Calculated properties

Na2SiBrI5 (I4mm, No. 107) / DFT-PBEsol / lowest optical-branch frequency at the BZ center (negative for an imaginary mode) -37.03 cm-1
La2BiAlO6 (P4/mmm, No. 123) / PET-OMat-S (machine-learned potential) / lowest optical-branch frequency at the BZ center (negative for an imaginary mode) -249.3 cm-1